DFT results

At the PET-OMat-S (machine-learned potential) level, neutral interstitial Au (Au(i)) in Y3Pt2Au3 (P31m, trigonal) (relative to the pure elements, supercell of 24 atoms) shows a defect formation enthalpy ΔHf of -0.07 eV.